DFT results

Formula, Space group, Method, Remark, E_form [eV atom⁻¹], lab value
LaY₂ScO₆, P3m1, MACE-MPA-0 (machine-learned potential), -, -3.56, -
HfS2, Fm-3m, PBEsol, doubtful: it includes the strain energy of another functional's geometry, -1.36, -
VNbO₄, I4₁md, MS2, doubtful: it includes the strain energy of another functional's geometry, -2.78, -
PtNiGe, Amm2, MACE-MPA-0 (machine-learned potential), -, -0.34, -
Y2Ge2Te5, P-3m1, r²SCAN+SOC, doubtful: it includes the strain energy of another functional's geometry, -0.87, -
zirconium silicate, Cmmm, MACE-MPA-0+D3(BJ) (machine-learned potential), -, -3.06, "ZrSiO4 (phase not stated): formation enthalpy -2024 kJ/mol (single crystal, 298.15 K, derived from oxide decomposition equilibrium)"
BiVS₄, P6̄m2, PBE+D3(BJ), -, -0.32, -
ZrRuN₂, R3̄m, PBE, -, -0.78, -
ordered Ga₀.₇₅Al₀.₂₅As₀.₇₅P₀.₂₅, Pm, PET-OMat-S (machine-learned potential), -, -0.39, -
elpasolite cesium silver antimony chloride, -, PBE, -, -1.33, -
MnFeCoNi₅, Pmm2, PBEsol, -, -0.06, -
Ag5InBiO6, P312, MACE-MPA-0 (machine-learned potential), -, -0.75, -
Ag₃Sn, Pm3̄m, optB88-vdW, doubtful: it includes the strain energy of another functional's geometry, 0.02, "Ag3Sn (ε, Pmmn): formation enthalpy -16.7 kJ/mol (298 K, nominal composition Ag0.744Sn0.256, tin solution calorimetry)"
Hf₂ZrVO₈, Pmm2, PBE, -, -3.10, -
B2 PdTi, -, PBEsol, -, -0.48, -
MgAl3B8, Fmmm, PET-OMat-S (machine-learned potential), -, -0.07, -